{"compound": "tetragonal IrAl5", "space_group": "I4/mcm, no. 140", "system": "V_Ir⁰ center, aluminum-rich, 48 atoms/cell", "method": "rev-vdW-DF2", "remark": "doubtful: it includes the strain energy of another functional's geometry", "formation energy E_f [eV]": 1.0}
{"compound": "orthorhombic Sc2Pd5Al", "space_group": "Pbam, no. 55", "system": "N_i⁰ center, 32-atom supercell, elemental reference states", "method": "PET-MAD-S 1.6 (machine-learned potential)", "formation energy E_f [eV]": 0.5}
{"compound": "rhombohedral Eu3B2O6", "space_group": "R-3c, no. 167", "system": "V_O⁰ center, 44-atom supercell, elemental reference states", "method": "DFT-r2SCAN", "remark": "doubtful: it includes the strain energy of another functional's geometry", "formation energy E_f [eV]": 6.4}
{"compound": "K2Sn2S5", "space_group": "C2/c", "system": "neutral S vacancy (site 2 of 3), 36-atom cell, from the pure elements", "method": "DFT-HSE06", "formation energy E_f [eV]": 1.1}
{"compound": "tetragonal HfTiNi2Cu2Ga2", "space_group": "P-4m2, no. 115", "system": "Ga_Ti⁰ center, 32-atom supercell, elemental reference states", "method": "DFT-r2SCAN", "formation energy E_f [eV]": 1.6}
{"compound": "trigonal ordered Ta1.75Nb0.25C", "space_group": "P3m1, no. 156", "system": "V_Ta⁰ center (site 2 of 7), 48-atom supercell, elemental reference states", "method": "r²SCAN+D3(BJ)-ATM", "formation energy E_f [eV]": 5.5}
{"compound": "BaAuAgGe2", "space_group": "I-4m2", "system": "neutral Ge vacancy, 25-atom cell, from the pure elements", "method": "MACE-MPA-0 (machine-learned potential)", "formation energy E_f [eV]": 1.1}
{"compound": "trigonal HfZr2S6", "space_group": "P-3m1, no. 164", "system": "Zr_Hf⁰ center, 36-atom supercell, elemental reference states", "method": "TPSS", "remark": "doubtful: it includes the strain energy of another functional's geometry", "formation energy E_f [eV]": -0.2}
{"compound": "trigonal U2N2S", "space_group": "P-3m1, no. 164", "system": "N_i⁰ center, 30-atom supercell, elemental reference states", "method": "DFT-r2SCAN", "formation energy E_f [eV]": 0.6}
{"compound": "tetragonal ordered W0.5Mo0.5Al", "space_group": "P4mm, no. 99", "system": "V_W⁰ center, 32-atom supercell, elemental reference states", "method": "r²SCAN+SOC", "formation energy E_f [eV]": 2.7}
{"compound": "tetragonal MgPd14In", "space_group": "P4/mmm, no. 123", "system": "In_Pd⁰ center (site 4 of 5), 32-atom supercell, elemental reference states", "method": "DFT (LDA)", "remark": "doubtful: it includes the strain energy of another functional's geometry", "formation energy E_f [eV]": -1.0}
{"compound": "Ca2RhNi3Sb4", "space_group": "P-4m2", "system": "neutral Sb-on-Ca antisite, 30-atom cell, from the pure elements", "method": "DFT-PBEsol", "formation energy E_f [eV]": 2.2}
{"compound": "monoclinic ZrTiN", "space_group": "C2/m, no. 12", "system": "N_i⁰ center, 36-atom supercell, elemental reference states", "method": "vdW-DF3-opt2", "remark": "doubtful: it includes the strain energy of another functional's geometry", "formation energy E_f [eV]": -4.1}
{"compound": "hexagonal Ti6Al2P", "space_group": "P-62m, no. 189", "system": "P_Al⁰ center, 54-atom supercell, elemental reference states", "method": "DFT (LDA)", "remark": "doubtful: it includes the strain energy of another functional's geometry", "formation energy E_f [eV]": -2.4}
{"compound": "tetragonal Au5AgGa2", "space_group": "I4/mcm, no. 140", "system": "V_Ga⁰ center, 32-atom supercell, elemental reference states", "method": "MS-PBEl", "remark": "doubtful: it includes the strain energy of another functional's geometry", "formation energy E_f [eV]": 0.4}
{"compound": "monoclinic Ti2VC2", "space_group": "C2/m, no. 12", "system": "neutral vanadium-on-Ti antisite defect (4-fold site), 30-atom supercell, elemental reference states", "method": "PET-OMat-S (machine-learned potential)", "formation energy E_f [eV]": 0.5}
{"compound": "hexagonal CaHg2", "space_group": "P6/mmm, no. 191", "system": "V_Hg⁰ center, mercury-rich, 36 atoms/cell", "method": "DFT-HSE06", "remark": "doubtful: it includes the strain energy of another functional's geometry", "formation energy E_f [eV]": 1.2}
{"compound": "trigonal TaW4Mo", "space_group": "P-3m1, no. 164", "system": "W_Ta⁰ center, 36-atom supercell, elemental reference states", "method": "DFT-HSE06", "remark": "doubtful: it includes the strain energy of another functional's geometry", "formation energy E_f [eV]": 0.5}
{"compound": "AgGaSe2O8", "space_group": "C2/m", "system": "neutral Ag-on-Ga antisite, 48-atom cell, from the pure elements", "method": "DFT-HSE06", "remark": "doubtful: it includes the strain energy of another functional's geometry", "formation energy E_f [eV]": 6.6}
{"compound": "hexagonal ZrNiAuAl", "space_group": "P-6m2, no. 187", "system": "V_Au⁰ center, 32-atom supercell, elemental reference states", "method": "DFT-HSE06", "remark": "doubtful: it includes the strain energy of another functional's geometry", "formation energy E_f [eV]": 2.2}
{"compound": "monoclinic Cu2Te", "space_group": "C2/m, no. 12", "system": "Te_Cu⁰ center (11-fold site), copper-rich, 24 atoms/cell", "method": "PET-OMAD-S (machine-learned potential)", "remark": "doubtful: it includes the strain energy of another functional's geometry", "formation energy E_f [eV]": 1.8}
{"compound": "La2PdCuGe2", "space_group": "P-6m2", "system": "neutral Pd interstitial, 24-atom cell, from the pure elements", "method": "rev-vdW-DF2", "remark": "doubtful: it includes the strain energy of another functional's geometry", "formation energy E_f [eV]": 0.6}
{"compound": "cubic VF3", "space_group": "Pm-3m, no. 221", "system": "Cu_i⁰ center, fluorine-rich, 32 atoms/cell", "method": "r²SCAN-L", "remark": "doubtful: it includes the strain energy of another functional's geometry", "formation energy E_f [eV]": 2.3}
{"compound": "tetragonal CaRhGeSi2", "space_group": "I4mm, no. 107", "system": "V_Ca⁰ center, 25-atom supercell, elemental reference states", "method": "DFT-PBEsol", "formation energy E_f [eV]": 3.5}